First-principles data

Q: What does DD-RSH-CAM give for As_Se in zinc-blende ZnSe?
A: The d_min(As–Zn), q = +1 is 2.45 Å, the distance of the As atom from the lattice site, charge +1 is 0.59 Å, the d_min(As–Zn), q = 0 is 2.41 Å, the distance of the As atom from the lattice site, charge 0 is 0.07 Å, the d_min(As–Zn), q = -1 is 2.37 Å and the distance of the As atom from the lattice site, charge -1 is 0.01 Å.